Task: estimate the DFT-LDA result for ordered LaNi4In0.5Ga0.5 (No. 187).
Answer: enthalpy of formation -0.3 eV/atom

Task: estimate the DFT (PBE) result for LiCaAgAl (F-43m) (at 2.5 GPa).
Answer: lowest zone-centre optic mode frequency (negative when imaginary) 124.9 1/cm